First-principles data

LAK on r²SCAN geometries gives an In atom (bonded to 5 O; 3.62 Å from the defect) at interstitial H (charge +1; as a hydroxyl; nearest metals Zn at 2.4 Å, Zn at 2.4 Å, Zn at 2.4 Å, Ga at 2.4 Å and In at 2.7 Å) in low-density non-crystalline InGaZnO4 (mass density 5.53 g/cm³) (remark: such values missed their lab check, which had only other elements; a learned potential made the glass) a quadrupole coupling C_Q of ¹¹⁵In of 216 MHz.